First-principles data

When the (10-11) rhombohedral Mo3N2 surface [#166] (film thickness 9.8 Å) is calculated with r2SCAN, the E_surf is 2.6 J m⁻².

We ran PBEsol on the (11-20) rhombohedral MgRh4Zr3 surface [#166] (film thickness 11.4 Å) and found that its E_surf is 1.6 J m⁻².